When the gas-phase oxidative addition Ni(PF3)3 + CH4 → NiH(CH3)(PF3)3 is calculated with ωB97X-D3(BJ) (remark: a species has a lower, rearranged form), the Hirshfeld partial charge on Ni in the reaction product is -0.15 e.